Computed values

crystal  space group  method  remark  magnetic moment [Bohr magnetons per atom]
LaSc₃Si₃  P-1  r²SCAN  the magnetic order is undecided  0.0
Zn3InAsTe3  Pmm2  r2SCAN+rVV10  -  0.0
Cs7Co7O16  P-43m  r2SCAN+U  -  0.3
GdBrCl  Pm  r2SCAN+rVV10  -  0.0
AlGe5  Pmma  r²SCAN  -  0.0
Ca2TiVN4  P4mm  r²SCAN  -  0.0
La3AgO5  Pbca  r²SCAN  -  0.0
ZrPtGe  F-43m  r²SCAN  -  0.0
CoGeMoSe₆  Pca2₁  r2SCAN+rVV10  the magnetic order is undecided  0.1
full-Heusler Li₂TlBi  -  r2SCAN+rVV10  -  0.0
MgInAlSiAs₄  I-4  HSE  -  0.0
Al₂GeS  I-42d  HSEsol  -  0.0
MgPtSn₂  Cmce  r²SCAN  -  0.0
KSrMnRuO₆  F-43m  r²SCAN  -  0.0
AgCu₂Se₂  P2₁/m  r2SCAN+rVV10  -  0.0
LaFe₂GeC  Cmcm  r²SCAN  -  0.0
Ti₃Mo₂C₃N₂  R-3m  r²SCAN  -  0.0
LaAuS  P4/nmm  r2SCAN+rVV10  -  0.0
Sr₆C  P-1  r²SCAN  the magnetic order is undecided  0.1
PtGa₂  P4/n  r²SCAN  -  0.0
Cu₃Ga₂P₄  Pm  r2SCAN+rVV10  -  0.0
O3-LiVO₂  -  r2SCAN+U  the magnetic order is undecided  0.0
BaCo₄N₂  P-1  r²SCAN  the magnetic order is undecided  1.1
SbO2F  C2/c  r²SCAN  -  0.0